DFT results

Crystal	Space group	System	Theory	Remark	Result
4H-SiC	P63mc	B on Si's site next to Be on Si's site, 4H polytype, charge 0, spin 1/2, on the hexagonal site of Si and the hexagonal site of Si, about C1 symmetry, nucleus: Si with 4 C at 1.86 to 1.93 Å, 1.86 Å from the atom with the most spin	PBEsol on HSE06 geometries	the cell is far too small for this state; the isotropic part lacks core polarization	isotropic ²⁹Si hyperfine coupling a 4.50 MHz; axial ²⁹Si hyperfine coupling b (A∥ = a + 2b) -0.63 MHz
corundum-type gallium(III) oxide	-	B replacing Ga (B_Ga), charge +4, B relaxed off the site	DFT-HSE06	rough, as an atom is too loosely held to be harmonic	on-site force constant of B (softest direction) 18.0 eV/Å²; on-site force constant of B (intermediate direction) 34.3 eV/Å²; on-site force constant of B (stiffest direction) 44.3 eV/Å²
gas-phase formation of Ga(CH3S)F2 and HF from GaF3 and CH3SH by protonolysis	-	-	PW6B95-D3(BJ)//ωB97X-D3(BJ)	-	reaction enthalpy at 298 K -19.2 kJ/mol
C diffusion along the Σ19 (116)[1-10] symmetric tilt grain boundary in bcc Mo	-	-	RPBE	the same calculation in r2SCAN missed its lab check	energy of the substitutional C above the most stable state of C there 1.09 eV; energy of the interstitial C above the most stable state of C there 0.00 eV
hydroxylated m-HfO2(-111) surface (OH coverage: 2.3 nm⁻² terminal, 2.3 nm⁻² bridging)	-	band of the Hf-O stretch of OH bonded to Hf and In (mixed with the symmetric In-C stretch of CH3 bonded to In; In-O stretch of OH bonded to Hf and In; one mode per cell) at the reacting site after the step O-H* + InMe3 → O-InMe2* + CH4, 1.3 nm² cell	r2SCAN+rVV10	noisy force constants; the product may have lower forms	Cartesian force constant between the bond's two atoms (along the bond) 7.8 eV/Å²
the reaction Rh(hfac)(CO)2* → Rh(CO)2* + hfac* on Rh(211) precovered with 1.1 hfac per nm²	-	1.78 nm² cell, hfac: hexafluoroacetylacetonate	harmonic transition-state theory on RPBE//rev-vdW-DF2	DFT didn't follow the whole path; may be too fast, as any rise to the separated fragments isn't counted	log10 of the reaction probability per collision from the gas (300 °C, if the layer doesn't block it) -14.7
diamond cubic Si	Fd-3m	Al on Si's site next to Zn on Si's site, in its lowest form at each charge	DFT-HSE06	-	change in formation energy at a hydrostatic volume change of -1.5% (charge -1, Fermi level at the valence band top) 76 meV; change in formation energy at a hydrostatic volume change of +1.5% (charge -1, Fermi level at the valence band top) -82 meV; change in formation energy at -2% biaxial strain in the (001) plane in the most favourable orientation (charge -1, Fermi level at the valence band top) -58 meV; change in formation energy at +2% biaxial strain in the (001) plane in the most favourable orientation (charge -1, Fermi level at the valence band top) -354 meV; change in formation energy at -1% strain under uniaxial stress along [110] in the most favourable orientation (charge -1, Fermi level at the valence band top) -111 meV; change in formation energy at +1% strain under uniaxial stress along [110] in the most favourable orientation (charge -1, Fermi level at the valence band top) -120 meV
Ni3Si	Pm-3m	P migration by the interstitial mechanism, on the way P takes a site of Ni and pushes that atom out	RPBE + harmonic transition-state theory on rescaled r2SCAN geometries and vibrations	not checked against measurements; the small cell strains the interstitial, raising its energy; the small cell strains the saddle, raising its energy; one saddle of the network is mostly a move of host atoms, with an assumed prefactor; one hop wasn't confirmed by a DFT saddle, so a barrier may be higher; most of the impurity would be trapped at vacancies, so a measured diffusivity would be lower	log10 of the diffusivity in m²/s (100 °C) -13.7; log10 of the diffusivity in m²/s (400 °C) -10.8; log10 of the diffusivity in m²/s (800 °C) -9.5; activation energy of diffusion (Arrhenius slope at 400 °C) 0.48 eV; log10 of the diffusion prefactor D0 in m²/s (400 °C) -7.3
regular Si atom (as a self-trapping site) near the interface of SiO2 on Si3N4	-	0.8 Å into the amorphous SiO2 from interface 2, at a site bonded to 1 N + 3 O	DFT-HSE06	one site in one model; one charge is only metastable; this method missed its lab check	transition level above valence band of amorphous Si3N4 (0/-1) 4.67 eV; transition level below conduction band of amorphous Si3N4 (0/-1) -0.22 eV; transition level above valence band of amorphous SiO2 (0/-1) 7.00 eV; transition level below conduction band of amorphous SiO2 (0/-1) 0.47 eV
Sr/W co-doped tetragonal HfO2 (P42/nmc) with 6.25% Sr and 6.25% W on the cation sites	-	stress-free, one quasi-random Hf28Sr2W2O64 cell	r2SCAN+rVV10	the tetragonal cell is distorted, and is tetragonal only on average	effective coordination number of Sr 7.8; mean bond length of Sr 2.438 Å; effective coordination number of Hf 6.7; mean bond length of Hf 2.137 Å; effective coordination number of W 4.6; mean bond length of W 1.854 Å
HfZrO4 (HZO)	Pc	W replacing Hf complexed with H at an interstitial site (W_Hf–H_i), net spin 2 μB at charge +1 and 1 μB at charge 0, in a metastable form at charge +1	DFT-HSE06	a lower electronic state was found; one vibration describes it poorly; the host also self-traps holes; such barriers missed their lab check, and real ones can be far lower	classical capture barrier from the configuration-coordinate curves (hole capture at charge 0) 0.13 eV
α-quartz SiO2	P3221	Zr on Si's site next to interstitial Li, charge 0, spin 1/2, about C2 symmetry, nucleus: Si with 4 O at 1.59 to 1.62 Å, 3.2 Å from the atom with the most spin, mean of 2 alike	PBEsol on HSE06 geometries	the isotropic part lacks core polarization	isotropic ²⁹Si hyperfine coupling a 0.77 MHz; axial ²⁹Si hyperfine coupling b (A∥ = a + 2b) -0.31 MHz